Simulation summary

SbIn2Bi3 (P-6m2), Si on the In site (Si_{In}), 1 in 8 by PBEsol => density of states within about 0.4 eV of the Fermi energy 0.555 states/eV per atom
NiAs-type CrSb, (11-20) facet, 8.0 Å film by PBEsol => density of states within about 0.4 eV of the Fermi energy 0.603 states/eV per atom, spin polarisation near the Fermi level 40.21 %, maximum spin magnetic moment on a single atom 3.478 μB
sulvanite Cu3VS4 by LDA => ΔEf -0.70 eV/atom
Hf2CN (C2/m), (010) facet, 8.1 Å film by PBE => calculated bandgap 0.00 eV
MgZnCd2O4 (Amm2) by PBEsol => average volume per atom 13.9 Å³/atom
TeSe2 (C2) by PBE+D3(BJ) (remark: doubtful: it relaxed to a cell whose proportions differ from the given one's by over 8%) => calculated bandgap 0.19 eV
InTiF4 (P-43m), (110) facet, 7.3 Å film by PBE (remark: doubtful: the cells may differ in a second way, such as a distortion that only some of them made, so their differences needn't come from the stated change) => electron affinity χ 2.84 eV
BiSb3Te6 (Cm), ultrathin sheet, 2 layers by LDA => electron affinity χ 4.58 eV
HAlO2 (Pa-3), (001) facet, 9.5 Å film by PBEsol => ionisation energy 6.99 eV
PtAsBr (P3m1), ultrathin sheet, 4 layers by PBEsol (remark: doubtful) => ionisation energy 4.15 eV
TiTaSi4 (C2/m), (110) surface, 6.8 Å film by PBEsol => density of states within about 0.2 eV of the Fermi energy 0.654 states/eV per atom
Bi3SbTe6 (Pm), ultrathin sheet, 2 layers by PBE+D3(BJ) => calculated bandgap 0.51 eV
Cs2O (Fm-3m) by HSE06@PBE => calculated bandgap 3.28 eV [experimental value: Cs2O (R-3m): band gap = 2.0 eV (approximate)]
RbKH2 (R-3m), neutral H interstitial, 28-atom cell, from the pure elements by PET-OMat-S (machine-learned potential) => defect formation enthalpy ΔHf 1.01 eV
LiC (Immm), (010) surface, 16.9 Å film by HSE06@PBE => ionisation energy 7.18 eV
PdNiSi2 (Pmn21), (010) facet, 5.4 Å film by PET-OMat-S (machine-learned potential) => surface energy 1.47 J m⁻²